DFT results

According to PET-OMAD-S (machine-learned potential), Hg4CdSeS4 (P1, no. 1) has an isotropic shear modulus μ (Hill approximation) of 14.41 GPa, a polycrystalline Young's modulus (Hill) of 39.82 GPa, a maximum zone-centre phonon frequency ω_max of the modelled cell of 276.9 1/cm, a mixing energy relative to CdHg4Se5 and CdHg4S5 in the I-4 structure of 2.461 meV atom⁻¹, a Hill-averaged Poisson ratio of 0.382 and a polycrystalline longitudinal sound velocity of 3.233 km s⁻¹.